Simulation summary

Q: What does DFT-PBEsol give for a (001) film of Fe2AgS3 (about 11 Å thick)?
A: The electronic DOS in a window of about ±0.2 eV centered on the Fermi energy is 0.725 states/eV per atom, the spin polarisation of the electronic states near the Fermi level is -5.17 % and the maximum local spin moment is 2.180 μ_B.

Q: What does DFT-HSE06 give for the (100) surface of Rb2PdH4 (P42/mnm) (14.5 Å film)?
A: The calculated minimum direct band gap is 4.078 eV.